DFT results

BaGeTeO6 (space group P-6c2); r2SCAN meta-GGA; mean phonon frequency (Ba) 102 cm-1; mean phonon frequency (Ge) 278 cm-1; mean phonon frequency (Te) 259 cm-1; mean phonon frequency (O) 473 cm-1
Ti2Ag (space group I4/mmm); r2SCAN meta-GGA; mean phonon frequency (Ti) 217 cm-1; mean phonon frequency (Ag) 104 cm-1